## ordered GaTe0.5S0.5 [P6_3mc]
r2SCAN+D3(BJ) results
average volume per atom: 25.8 Å³ per atom

## MgHf2In [P4/mmm]
PET-OMAD-S (machine-learned potential) results
formation energy: -0.09 eV/atom

## CoRuCuAl2 [P4mm], 1 + 1 superlattice
PET-OMat-S (machine-learned potential) results
GH: 78.34 GPa
Young's modulus (Voigt–Reuss–Hill average): 203.4 GPa
VRH Poisson's ratio: 0.298
longitudinal wave velocity of the polycrystalline aggregate: 6.105 km/s
isotropic aggregate VS: 3.275 km/s
Debye characteristic temperature from elastic data: 467.7 K

## InP [P42/mnm]
mBJ results
hole conductivity effective mass (directional harmonic mean): 0.345 m0
measured: InP (F-43m): hole mass 0.6 m_e (300 K)

## HfVNi2Ge2 [Pmm2], 2 + 2 superlattice
PET-OMat-S (machine-learned potential) results
average volume per atom: 14.3 Å³ per atom

## PdPtB [Pmn2_1], 1 + 1 superlattice
MACE-MPA-0 (machine-learned potential) results
remark: doubtful: it relaxed to a cell whose proportions differ from the given one's by over 8%
GH: 39.17 GPa
Young's modulus (Voigt–Reuss–Hill average): 110.3 GPa
largest normal-mode wavenumber at the simulation cell's Brillouin-zone center: 556.4 cm⁻¹
VRH Poisson's ratio: 0.408
longitudinal wave velocity of the polycrystalline aggregate: 4.407 km/s
isotropic aggregate VS: 1.734 km/s

## Mn2CoAl [F-43m]
TASK results
theoretical electronic band gap: 0.00 eV

## La2MgPb [Fm-3m]
PET-MAD-S 1.6 (machine-learned potential) results
elastic stiffness c11: 33.45 GPa
elastic stiffness c12: 47.46 GPa
elastic stiffness c44: 18.76 GPa
largest normal-mode wavenumber at the simulation cell's Brillouin-zone center: 161.9 cm⁻¹

## Ba2Sr2AgAuO4F2 [Cm], 2 + 2 superlattice
mBJ results
remark: doubtful
electron effective mass: 1.02 m0

## FeNi4 [I4/m]
DFT (r2SCAN) results
net spin moment: 1.14 μB per atom
measured: FeNi4 (fcc, Fm-3m): saturation moment per atom 1 μB (0 K)

## GdCu2 [Imma]
MS-PBEl results
net spin moment: 2.47 μB per atom

## Ba2PtCuBi2 [P-6m2]
DFT (r2SCAN) results
ρ_calc: 8.394 g/cm³
nearest-neighbor distance averaged over all atoms: 3.020 Å
unit cell dimension a: 4.701 Å
unit-cell parameter c: 9.832 Å
average distance between Bi and its 3 nearest neighbours: 2.714 Å